First-principles data

PW6B95-D3(BJ)//ωB97X-D3(BJ) gives gas-phase abstraction from BBr3 by SiCl3 to form BBr2 and SiBrCl3 a reaction enthalpy at 298 K of 34.1 kJ/mol.